[DFT (r2SCAN)] lithium sodium silver sulfide Li2NaAgS2 (space group P-4m2, tetragonal) (remark: doubtful: it includes the strain energy of another functional's geometry): energy of mixing from LiAgS and LiNaS in the F-43m structure = 4.652 meV/atom